Simulation summary

At the r²SCAN level, orthorhombic FrPaB2O6 in Pmn2_1 shows a b-axis electron effective mass of 14 m₀.
At the r²SCAN level, 9R-ZnS in R3m shows an in-plane (ab) electron effective mass of 0.21 m₀ and an electron m* (∥ c) of 0.19 m₀. Measurements on ZnS (wurtzite, P63mc) find an electron mass of 0.28 m_e (in the basal plane) and an electron mass of 0.28 m_e (along c).
At the r²SCAN+rVV10 level, monoclinic Rb4AsH in C2/c shows an electron effective mass at 5° from the c axis of 0.41 m₀, a b-axis electron effective mass of 0.79 m₀ and an electron mass in a direction 5° away from the perpendicular to the b–c plane of 2.8 m₀.
According to r²SCAN+rVV10, CsK2In3Cl6 in C2/m has a b-axis electron effective mass of 0.53 m₀, an electron mass in a direction 19° away from the perpendicular to the b–c plane of 0.56 m₀ and an electron effective mass at 19° from the c axis of 0.86 m₀.
At the r²SCAN+rVV10 level, tetragonal Cs2KNbPo4 in I-42m shows an in-plane (ab) electron effective mass of 0.78 m₀ and an electron m* (∥ c) of 1.2 m₀.
At the r²SCAN+rVV10 level, hexagonal potassium bismuthide in P6_3/mmc shows an in-plane (ab) electron effective mass of 0.14 m₀ and an electron m* (∥ c) of 0.10 m₀.
At the r²SCAN+rVV10 level, tetragonal Cd2SnCl8 in I-42m shows an in-plane (ab) electron effective mass of 0.58 m₀ and an electron m* (∥ c) of 0.62 m₀.
According to r²SCAN, orthorhombic BaB2S3O13 in Pnma has an electron m* (∥ c) of 0.57 m₀, an electron effective mass along a of 0.60 m₀ and a b-axis electron effective mass of 0.66 m₀.
At the r²SCAN+rVV10 level, triclinic C5H16Cl2MgO9P2 in P-1 shows an electron mass in a direction 27° away from the perpendicular to the b–c plane of 16 m₀, an electron effective mass me* at 18° to [10−1] of 24 m₀ and an electron effective mass at 26° from the b axis of 39 m₀.
According to r²SCAN+U, monoclinic Ca2HfMoO6 in P2_1/c has a conduction-band effective mass normal to the (001) plane of 2.7 m₀.
At the r²SCAN+rVV10 level, monoclinic C4H6BCrF5N2 in C2/c shows a conduction-band effective mass normal to the (001) plane of 2.0 m₀, an electron effective mass along a of 17 m₀ and a b-axis electron effective mass of 23 m₀.
According to r²SCAN, Ra3Cr2H12 in P-3m1 has an in-plane (ab) electron effective mass of 1.4 m₀ and an electron m* (∥ c) of 2.1 m₀.
According to r²SCAN+U, monoclinic NaBa2Ni3O6 in C2/m has a b-axis electron effective mass of 22 m₀, an electron effective mass along a direction 15° from [100] of 26 m₀ and an effective electron mass at 15° to the ab-plane normal of 26 m₀.
At the r²SCAN+rVV10 level, monoclinic Tl2PbI4 in C2/m shows a b-axis electron effective mass of 0.19 m₀, an electron mass in a direction 4° away from the perpendicular to the b–c plane of 0.26 m₀ and an electron effective mass at 4° from the c axis of 0.46 m₀.
According to r²SCAN+rVV10, PdF5 in C2/c has an electron effective mass along a direction 7° from [100] of 2.8 m₀, an effective electron mass at 7° to the ab-plane normal of 12 m₀ and a b-axis electron effective mass of 12 m₀.
At the r²SCAN level, trigonal K3Be2PaO6 in P-3m1 shows an in-plane (ab) electron effective mass of 6.0 m₀ and an electron m* (∥ c) of 7.8 m₀.